Task: estimate the r2SCAN+U result for Ti15IrO32 (C2).
Answer: V/N 11.5 Å³/atom

Task: estimate the r2SCAN result for PaMn2 (Fd-3m).
Answer: magnetization M 1.35 μ_B/atom